r2SCAN meta-GGA run on La5ScAg6 intermetallic [Immm, orthorhombic] finished: unscreened free-carrier plasma energy ħω_p = 3.27 eV, minimum unscreened ħω_p over polarizations = 3.20 eV, energy of the lowest-lying plasmon = 10.77 eV, −ε′/ε″ (633 nm) = 0.34, total solar absorptance of an opaque surface = 40 %, light transmittance τ_v of a 10 nm layer = 36 %